Computed values

When a water molecule taken up intact or as two OH groups by a loosely packed amorphous InGaZnO4 network of density 5.24 g/cm³ (at a site beside a void where it rests at charge 0 as two hydroxyls, with O bonded to Zn at 2.10 Å, Zn at 2.25 Å, In at 2.26 Å, and O bonded to Ga at 1.93 Å, Zn at 1.95 Å, Fermi level at the conduction band minimum, against water vapour) is calculated with HSE06 (relaxed in HSE06) (remark: a learned potential made the glass; not checked against measurements, and a related check on crystals missed; without dispersion; one site in one model), the formation energy (charge 0) is -0.83 eV. When the fragmentation of gas-phase Bi(SH)2⁺ to SH⁺ and neutral Bi(SH) is calculated with ωB97M-V//ωB97X-D3(BJ) (remark: not checked against measurements), the dissociation energy at 0 K is 5.04 eV. We ran r2SCAN+rVV10 on rescaled rev-vdW-DF2 geometries on Cu in place of one Sc atom 4.9 Å below the Al/Sc-terminated Al3Sc(111) surface (remark: the same calculation in rev-vdW-DF2 missed its lab check on pure metals) and found that its substitution energy (Cu taken from solid Cu, Sc returned to solid Sc) is 2.80 eV. We ran rev-vdW-DF2 on the splitting of CHCHC* into CHC* and CH* on the NiSi2(111) surface with silicon as the outermost layer (remark: this method missed its lab check; a much lower path may exist) and found that its activation barrier from the adsorbed reactant is 2.62 eV. When a single zirconium solute atom on a substitutional site 2.1 Å below the (110) surface of molybdenum is calculated with r2SCAN+rVV10 on rescaled rev-vdW-DF2 geometries (remark: the same calculation in rev-vdW-DF2 missed its lab check on pure metals), the substitution energy (Zr taken from solid Zr, Mo returned to solid Mo) is -0.12 eV and the segregation energy (from the like site 4.4 Å deep, negative if this site is favored) is 0.09 eV. When Na_i in rock-salt magnesium oxide (μ_i = μ_i(pure element) for every species) is calculated with r2SCAN with HSE06 band edges (remark: a lower state may be missing; not checked against measurements), the formation energy with Fermi level in mid gap is 6.35 eV and the most stable charge with Fermi level in mid gap is 1 e. We ran r2SCAN+rVV10 with HSE06 band edges on O on S's site in 2H-WS2 (space group P63/mmc) and found that its only stable charge is 0.00 e. We ran PBEsol + Landauer transport on the fcc Cu(111) / Zr-terminated CuAl2-type Zr2Si(110) junction (stacking from bottom to top, 13:3 coincidence cell, strain ≤ 1.4%, close-packed rows rotated by 11° from one crystal to the next) (remark: the same calculation in r2SCAN missed its lab check on sharp joins of pure metals; an idealized interface) and found that its specific resistance is 3.76 fΩ m², its mean electron reflection probability (incident from the lower Cu) is 84.5 %, its mean electron reflection probability (incident from the upper Zr2Si) is 45.2 % and its Landauer conductance per area is 0.1726 ×10¹⁵ S/m². When MeNH2 adsorbed on bare NiSi(010), in the setting Pnma, whose b is the shortest axis (coverage 0.89 × 10¹⁴ cm⁻², molecular state) is calculated with r2SCAN+rVV10 (remark: the thin slab distorts; the surface is metastable, as it has a lower form), the shortest bond from adsorbate N to surface Si is 1.93 Å, the largest change in C-N bond length on adsorption is 0.022 Å, the largest change in N-H bond length on adsorption is 0.012 Å and the largest change in C-H bond length on adsorption is -0.009 Å. We ran transition-state theory on HSE06-D3(BJ)//r2SCAN+rVV10 on the reaction O-H* + Hf(MeCp)2Me(OMe) → O-Hf(MeCp)2Me* + MeOH (Hf(MeCp)2Me(OMe) = methoxo(methyl)bis(methylcyclopentadienyl)hafnium) at a full inhibitor layer of butanethiol (bound by BuSH + OH* → C4H9S* + H2O; 3.3 per nm²), less one molecule per cell, on amorphous HfO2 with 6.7 OH per 100 Å² of surface (1.19 nm² supercell, gas pressure 10 Pa) (remark: not checked against measurements; one patch of a glass that a learned potential made; with estimated vibrations) and found that its Arrhenius activation energy of the reaction from the adsorbed state (250 °C) is 0.40 eV, its log10 of the rate constant of the reaction from the adsorbed state in s⁻¹ (250 °C) is 6.5, its log10 of the reverse rate constant in s⁻¹ (250 °C) is 10.2, its Arrhenius activation energy of desorption of the gaseous product (250 °C) is 0.46 eV, its log10 of the rate constant of desorption of the gaseous product in s⁻¹ (250 °C) is 11.3 and its log10 of the reaction probability per collision (250 °C) is -3.6. When a V_Si-V_N pair in sinoite (disilicon dinitride oxide) (lowest-energy configuration for each charge state) is calculated with DD-r2SCAN (remark: not checked against measurements), the relaxation volume (charge +1, Fermi level at the valence band top) is -17.2 Å³ and the relaxation volume (charge +1, Fermi level at the conduction band bottom) is -7.0 Å³. We ran LAK on r2SCAN geometries on an In atom (bonded to 5 O and 1 H; to 6 O without the defect; 2.34 Å from the defect) at an O vacancy holding two H (charge +2; as one H on metal and a hydroxyl; the missing O was bonded to 4 In; nearest metals In at 1.9 Å, In at 2.2 Å, In at 2.3 Å, In at 2.5 Å and In at 3.7 Å) in amorphous In2O3 (remark: such values missed their lab check, which had only other elements; a learned potential made the glass) and found that its quadrupole coupling C_Q of ¹¹⁵In is 279 MHz. When RhCl(CO)2(ads) → Rh(CO)2(ads) + Cl(ads) on the Rh(111) surface is calculated with optB88-vdW//rev-vdW-DF2 (remark: the same calculation in rev-vdW-DF2 missed its lab check), the activation barrier from the adsorbed reactant is 0.24 eV and the energy of the transition state relative to the gas-phase reactant is -3.30 eV. When Al(CH3)2Cl2_ads → Al(CH3)2Cl_ads + Cl_ads on aluminum-terminated Al3Ti(110) is calculated with harmonic transition-state theory on RPBE//rev-vdW-DF2 (remark: the saddle is mainly another motion than the bond's breaking), the log10 of the forward rate constant in s⁻¹ (200 °C) is 6.1, the log10 of the forward rate constant in s⁻¹ (300 °C) is 7.2 and the log10 of the forward rate constant in s⁻¹ (400 °C) is 8.0. We ran r2SCAN+rVV10 on a 3-atom palladium nucleus on clean WC(0001) (W-terminated) (most stable of the structures adsorbed flat) and found that its shortest Pd-Pd distance within the cluster is 2.90 Å, its shortest distance to a surface W atom is 2.60 Å, its net Bader charge on the cluster is -1.50 e, its net Hirshfeld spin moment on the cluster is 0.0 μB and its adhesion energy against the free cluster frozen in this shape (positive if bound) is 11.71 eV. When an In atom (in Cl3In; bonded to 3 Cl, and to Si of the surface) of reacted InCl3 (inserted into a surface Si-Si bond) on hydrogen-passivated Si(100)-2×1 surface with a single H on every dimer atom (0.85 nm⁻² coverage) is calculated with r2SCAN ΔSCF on r2SCAN+rVV10 geometries (remark: its lab check passed, but had no case like this; its calibration, in a metal, may not carry over; other products may be lower), the core-level In 3d5/2 binding energy (from the vacuum level of the adsorbate-free surface, calibrated to one measured line) is 449.63 eV. We ran r2SCAN+rVV10 on the reaction HF(g) → HF(surface, split or whole) on rearranged form of amorphous Si3N4 with NH2 and NH, after adsorbing 3.4 HF per nm² (1.16 nm² cell) (remark: not checked against measurements; a rebuilt layer, which a real surface needn't reach; its edge-sharing tetrahedra may be unusually reactive; one patch of a glass that a learned potential made) and found that its mean reaction energy (from zero up to this coverage) is -2.17 eV and its mean reaction energy (from 1.7 per nm² up to this coverage) is -1.58 eV. We ran r2SCAN-D4//ωB97X-D3(BJ) on the gas-phase dissociative electron attachment e⁻ + GaH(OH2) → Ga(OH2) + H⁻ (remark: not checked against measurements) and found that its thermochemical threshold energy at 0 K is 2.13 eV. We ran scalar-relativistic r2SCAN on a single gas-phase pair of neutral Se and Os atoms (lowest electronic state found, unrestricted calculation) and found that its net number of unpaired spins (0.8 Å apart) is 2, its net number of unpaired spins (0.9 Å apart) is 2, its net number of unpaired spins (1 Å apart) is 2, its net number of unpaired spins (1.1 Å apart) is 2, its net number of unpaired spins (1.2 Å apart) is 0.00 and its net number of unpaired spins (1.3 Å apart) is 0.00. When a regular Si-Si bond with added O near the interface of Si4O5N2 on Si(001) (1.0 Å into the Si from interface 1) is calculated with hybrid DFT (HSE06) (remark: one site in one model; not checked against measurements), the passivation reaction energy (negative if exothermic) exchanging atoms with O2 molecules (Fermi level at mid-gap of Si) is -4.55 eV and the passivation reaction energy (negative if exothermic) from H2O, releasing H2 (Fermi level at mid-gap of Si) is -1.94 eV. We ran PBE0-D3(BJ) on gaseous ReCp(CO)3 and found that its dipole moment is 4.77 D, its HOMO energy is -6.83 eV, its calculated HOMO-LUMO gap is 6.17 eV, its zero-point energy is 292.1 kJ/mol, its standard entropy at 298 K is 446 J/(mol K) and its harmonic wavenumber of the strongest infrared band is 2047 cm-1. When the reaction MoCl5 → MoCl4* + Cl* (dissociative adsorption) on adsorbate-free Ru(0001) (lateral cell area of 1.01 nm²) is calculated with r2SCAN+rVV10 (remark: this method missed its lab check on barriers; other bonds change too), the reverse barrier is 0.65 eV. When a Zn atom (bonded to 4 O; 3.60 Å from the defect) at interstitial H (charge +1; as a hydroxyl; nearest metals In at 2.5 Å, In at 2.5 Å, In at 3.0 Å, In at 3.0 Å and In at 3.0 Å) in amorphous phase of In-Ga-Zn-O with 5:1:3 cation stoichiometry is calculated with DFT (r2SCAN) (remark: such values missed their lab check; a learned potential made the glass), the quadrupole coupling C_Q of ⁶⁷Zn is -22.8 MHz and the field-gradient asymmetry η is 0.86. When a Zn atom (bonded to 4 O; 3.84 Å from the defect) at interstitial H (charge -1; as H on metal; nearest metals Zn at 1.7 Å, In at 1.8 Å, In at 3.1 Å, Zn at 3.1 Å and In at 3.3 Å) in amorphous oxide of In and Zn in the atomic ratio 1:1 is calculated with DFT (r2SCAN) (remark: such values missed their lab check; a learned potential made the glass; usually not the lowest form at this charge; includes a lasting rearrangement of the glass), the quadrupole coupling C_Q of ⁶⁷Zn is 25.1 MHz and the field-gradient asymmetry η is 0.77. When the reaction AsH3(g) → AsH2* + H* (dissociative adsorption) at the two atoms of one dimer (bare Ge and bare Ge) on clean Si(001)-(2×1) whose top two atomic layers are Ge (lateral cell area of 2.36 nm²) is calculated with transition-state theory on HSE06-D3(BJ)//r2SCAN+rVV10 (remark: r2SCAN+rVV10 missed its lab check on barriers), the log10 of the rate constant of crossing the barrier in s⁻¹ (from the adsorbed state, 800 °C) is 8.5 and the log10 of the rate constant of crossing the barrier in s⁻¹ (from the adsorbed state, 1000 °C) is 9.1. We ran LC-ωPBE-D3(BJ)/SMD//B3LYP-D4 on the aqueous cleavage of the Si-N bond of Si(NH2)3-N(SiH3)2 (a cluster model of silicon nitride) by F⁻ with NH4⁺ (3 further explicit waters, etchant at 1 mol/L, its parts already together, associative path) (remark: this method missed its lab check) and found that its Gibbs energy of the reactant complex relative to the separated reactants (25 °C) is 22.0 kJ/mol, its Gibbs energy of the first transition state relative to the separated reactants (Si-O forms and H transfer, 25 °C) is 55.6 kJ/mol, its Gibbs energy of the first intermediate relative to the separated reactants (adduct, 25 °C) is 6.2 kJ/mol, its Gibbs energy of the second transition state relative to the separated reactants (H transfer, 25 °C) is 14.3 kJ/mol, its Gibbs energy of the second intermediate relative to the separated reactants (adduct, 25 °C) is -19.6 kJ/mol and its Gibbs energy of the third transition state relative to the separated reactants (Si-F forms, 25 °C) is 22.6 kJ/mol. We ran optB86b-vdW on r2SCAN geometries on tungsten diffusion via vacancies in vanadium nitride (space group P-6m2) (substituting for V, as a complex with a vacant V site) (remark: not checked against measurements) and found that its solute-vacancy binding energy (positive if they attract) is 0.50 eV. When ScAuAl (space group P-62c) (r2SCAN-relaxed structure) is calculated with LAK, the product ρλ of resistivity and mean free path (constant mean free path, along a) is 40.9 ×10⁻¹⁶ Ω m², the product ρλ of resistivity and mean free path (constant mean free path, along c) is 15.8 ×10⁻¹⁶ Ω m² and the product ρλ of resistivity and mean free path (constant mean free path, from the conductivity's mean over directions) is 26.7 ×10⁻¹⁶ Ω m². We ran RPBE//r2SCAN+rVV10 on the reaction H2S(g) → S(surface) + H2(g) on Cu(110) surface carrying 8.4 adsorbed sulfur atoms per nm², with no termination before adsorption (A = 0.72 nm² per surface cell) (remark: r2SCAN+rVV10 missed its lab check; a rebuilt layer, which a real surface needn't reach) and found that its mean reaction energy (from zero up to this coverage) is -0.75 eV. We ran PBE0-D3(BJ)//ωB97X-D3(BJ) on the gas-phase dissociative electron attachment e⁻ + pyridine → C5H4N (SMILES [c]1ccncc1) + H⁻ (remark: not checked against measurements) and found that its thermochemical threshold energy at 0 K is 4.04 eV. We ran HSE06 ΔSCF on r2SCAN geometries on an O atom (of a hydroxyl; neighbours Ga at 1.88 Å (which has 4 O), Ga at 1.96 Å (6 O); H at 1.002 Å; 1.0 Å from the defect) at interstitial H (charge -1; as a hydroxyl; nearest metals Ga at 2.4 Å, Ga at 2.4 Å, Ga at 2.6 Å, In at 2.9 Å and In at 3.1 Å) in amorphous oxide of In and Ga in the atomic ratio 1:1 (remark: a learned potential made the glass; it may ionize in a larger cell; metals trap two of the electrons, and in HSE06 such forms are almost never as stable as charge +1; includes a lasting rearrangement of the glass; without the cell's charged background, about 0.2 eV higher per unit of positive charge) and found that its core-level O 1s binding-energy shift (relative to its element's mean in the defect-free film) is 0.99 eV. When gaseous Sn(NEtMe) (name: (ethylmethylamido)tin) is calculated with ωB97X-D3(BJ), the Hirshfeld charge on the Sn atom is 0.15 e, the Hirshfeld charge on the ethylmethylamido ligand is -0.14 e, the Hirshfeld spin population on the Sn atom is 0.92 and the Hirshfeld spin population on the ethylmethylamido ligand is 0.08.